| compound | symmetry | method | shortest distance from V to another atom [Å] |
|---|---|---|---|
| TiVO4 | P2_1/c | DFT (PBE) | 1.913 |